- Cu (Fm-3m), Mn-N pair (Mn on Cu's site and interstitial N), 108-site supercell, 3.09 Å apart, sharing 3 host neighbours, N beside 6 Cu: r2SCAN closest N-Cu contact 1.92 Å